Computed values

Q: What does r2SCAN+rVV10 give for Tl2PbZrS4 (C2/c)?
A: The net spin moment is 0.00 μB/atom.

Task: estimate the r²SCAN result for Pt5SiSn (P4/mmm, No. 123).
Answer: formation energy per atom -0.57 eV atom⁻¹

Task: estimate the r²SCAN result for AsRbSe2 (P21/c, No. 14).
Answer: net spin moment 0.00 μB/atom

Task: estimate the r²SCAN result for AgNbO3 (C2/m, No. 12).
Answer: formation energy per atom -2.10 eV atom⁻¹